First-principles data

According to r²SCAN+SOC, the (010) surface plane of RhLaGe (No. 12) (8.8-Å-thick slab) has a density of states within about 0.2 eV of the Fermi level of 0.734 states/eV per atom.

According to r2SCAN, the (0001) surface plane of Pb$_3$Ba (No. 166) (5.7-Å-thick slab) has a density of states within about 0.2 eV of the Fermi level of 0.479 states/eV per atom.

According to PBEsol, the (001) surface plane of NbVO$_4$ (No. 12) (6.2-Å-thick slab) has a density of states within about 0.2 eV of the Fermi level of 0.589 states/eV per atom, a spin polarisation near the Fermi level of 96.71 % and a largest spin moment on one atom of 1.407 μB.

At the HSE12s level, a (110)-oriented film of ZnCoMn$_2$ (ca. 8 Å thick, outermost zinc exchanged for magnesium) shows a density of states within about 0.2 eV of the Fermi level of 0.274 states/eV per atom, a spin polarisation near the Fermi level of -5.25 % and a largest spin moment on one atom of 4.273 μB.

According to HSE03, the (001) surface plane of filled beta-Mn-type Pd$_2$Mo$_3$N (5.1-Å-thick slab) has a density of states within about 0.2 eV of the Fermi level of 0.734 states/eV per atom.

According to r²SCAN+rVV10, the (110) surface of ScNi2Al (Fm-3m) (8.5 Å film) has a density of states within about 0.2 eV of the Fermi level of 0.610 states/eV per atom.

At the HSE06 level, the (100) surface plane of Mo$_8$Ti (No. 12) (18.0-Å-thick slab) shows a density of states within about 0.2 eV of the Fermi level of 0.474 states/eV per atom.

At the HSE06 level, a (11-20)-oriented film of GaTi$_6$N (roughly 12 angstroms thick, using the ordered phase's crystallographic axes, outermost titanium atoms replaced by zirconium) shows a density of states within about 0.2 eV of the Fermi level of 0.654 states/eV per atom.

According to rVV10, the (001) surface plane of NiPt$_2$ (No. 139) (16.5-Å-thick slab) has a density of states within about 0.2 eV of the Fermi level of 1.329 states/eV per atom, a spin polarisation near the Fermi level of -49.16 %, a largest spin moment on one atom of 0.936 μB and an orbital moment of the most magnetic element of 0.015 μB.

At the HSE03 level, the (100) surface plane of AgPd$_6$Mn$_2$ (No. 12) (8.2-Å-thick slab) (remark: not the ground state) shows a density of states within about 0.2 eV of the Fermi level of 0.388 states/eV per atom, a spin polarisation near the Fermi level of -26.74 % and a largest spin moment on one atom of 4.532 μB.

According to HSE06, the (110) surface plane of Ir$_4$TiSc$_3$ (No. 123) (8.7-Å-thick slab) has a density of states within about 0.2 eV of the Fermi level of 0.469 states/eV per atom.

According to PBEsol, AlInAu$_3$ (No. 11) has a density of states within about 0.2 eV of the Fermi level of 0.274 states/eV per atom, a shear modulus (Hill average) of 19.49 GPa, a Young's modulus (Hill average) of 55.11 GPa, a Poisson's ratio (Hill average) of 0.413, a longitudinal speed of sound in a polycrystal of 3.175 km/s and a transverse speed of sound in a polycrystal of 1.220 km/s.

According to HSE06, the (001) surface plane of Rh$_3$V$_2$ (No. 71) (6.9-Å-thick slab) has a density of states within about 0.2 eV of the Fermi level of 0.906 states/eV per atom.

At the r2SCAN level, a (110)-oriented film of FeCo (film thickness ~8 Å) shows a density of states within about 0.2 eV of the Fermi level of 0.445 states/eV per atom, a spin polarisation near the Fermi level of -42.11 % and a largest spin moment on one atom of 3.046 μB.

At the r2SCAN level, the (110) surface of LiMgPtSb (F-43m) (6.9 Å film) shows a density of states within about 0.2 eV of the Fermi level of 0.234 states/eV per atom.

According to HSE06, the (010) surface of Ta3W2Mo3 (Immm) (6.7 Å film) has a density of states within about 0.2 eV of the Fermi level of 0.683 states/eV per atom.

According to vdW-DF2, the (11-20) surface of Ti2PBi (P63/mmc) (9.1 Å film) has a density of states within about 0.2 eV of the Fermi level of 0.668 states/eV per atom.

At the r²SCAN+SOC level, the (110) surface plane of Ga$_5$YLa$_4$ (No. 123) (10.3-Å-thick slab) shows a density of states within about 0.2 eV of the Fermi level of 0.669 states/eV per atom.

According to HSE06, manganese metal (No. 194) has a density of states within about 0.2 eV of the Fermi level of 0.759 states/eV per atom and a mean Fermi velocity of 4.139 10⁵ m/s.

According to r2SCAN, the (010) surface plane of CoFe$_2$Mn$_2$ (No. 69) (3.9-Å-thick slab) has a density of states within about 0.2 eV of the Fermi level of 0.919 states/eV per atom, a spin polarisation near the Fermi level of -63.33 % and a largest spin moment on one atom of 3.905 μB.

At the HSE12 level, a (11-20)-oriented film of AgNiPt$_2$ (film thickness ~8 Å) shows a density of states within about 0.2 eV of the Fermi level of 0.205 states/eV per atom, a spin polarisation near the Fermi level of -29.25 % and a largest spin moment on one atom of 1.530 μB.

At the mBEEF level, the (001) surface plane of AlCu$_2$ (No. 63) (8.5-Å-thick slab) shows a density of states within about 0.2 eV of the Fermi level of 0.363 states/eV per atom.

At the PBEsol level, GaAgPd$_2$ (No. 123) shows a density of states within about 0.2 eV of the Fermi level of 0.290 states/eV per atom, a mean Fermi velocity of 8.478 10⁵ m/s, a shear modulus (Hill average) of 50.78 GPa, a Young's modulus (Hill average) of 137.6 GPa, an elastic constant C11 of 218.7 GPa and an elastic constant C12 of 115.8 GPa.

At the GAM level, SnRuCe (No. 12) shows a density of states within about 0.2 eV of the Fermi level of 2.509 states/eV per atom.

According to r2SCAN, AuCu3-type Tl$_3$Yb (remark: doubtful: two programs disagree under PBEsol) has a density of states within about 0.2 eV of the Fermi level of 0.505 states/eV per atom and a mean Fermi velocity of 9.751 10⁵ m/s.

At the r²SCAN+rVV10 level, the (100) surface of YNiSiN (P4/nmm) (5.4 Å film) (remark: doubtful) shows a density of states within about 0.2 eV of the Fermi level of 0.488 states/eV per atom.

According to r2SCAN, the (100) surface of Mg3Pt7 (C2/m) (20.8 Å film) has a density of states within about 0.2 eV of the Fermi level of 0.595 states/eV per atom.

At the HSE06 level, the (010) surface plane of Mo$_3$W$_2$V$_3$ (No. 71) (4.4-Å-thick slab) shows a density of states within about 0.2 eV of the Fermi level of 0.873 states/eV per atom.

At the r²SCAN+D3(BJ)-ATM level, the (010) surface plane of PdLa$_3$Ge$_3$ (No. 44) (10.8-Å-thick slab) shows a density of states within about 0.2 eV of the Fermi level of 0.893 states/eV per atom.

At the PBEsol level, the (10-10) surface plane of Rh$_3$ZrY$_2$ (No. 164) (8.2-Å-thick slab) shows a density of states within about 0.2 eV of the Fermi level of 0.554 states/eV per atom.

According to PBEsol, a (110)-oriented film of MnTaTi (ca. 11 Å thick, outermost manganese exchanged for iron) has a density of states within about 0.2 eV of the Fermi level of 0.863 states/eV per atom.

According to r2SCAN, Al$_5$Zn$_2$Ba (No. 71) has a density of states within about 0.2 eV of the Fermi level of 0.251 states/eV per atom.